Task: estimate the r2SCAN with HSE06 band edges result for a Ti atom occupying an Al lattice site in rhombohedral Al4C3 (Wyckoff site 6c, atomic coordinates 0, 0, 0.13) (remark: further charges may be stable).
Answer: (+/0) CTL above the VBM 2.04 eV and (+/0) CTL below the CBM 0.12 eV

Q: What does r2SCAN+rVV10 with HSE06 band edges give for an Ag-site vacancy in rubidium silver niobium sulfide Rb2AgNbS4 (#70)?
A: The (0/-) CTL above the VBM is 0.76 eV and the (0/-) CTL below the CBM is 2.37 eV.

Q: What does r2SCAN with HSE06 band edges give for Sr3SbBO3 (P63/mmc) (remark: only lower bounds)?
A: The Fermi-level limit for hole doping measured upward from the top of the valence band is -0.40 eV and the n-type doping limit below the CBM is 0.13 eV.

Task: estimate the r2SCAN+rVV10 with HSE06 band edges result for a Sn-site vacancy in chalcopyrite As2MgSn (#122) (remark: further charges may be stable).
Answer: (2+/+) CTL above the VBM 0.14 eV, (2+/+) CTL below the CBM 1.15 eV, (+/0) CTL above the VBM 0.30 eV and (+/0) CTL below the CBM 1.00 eV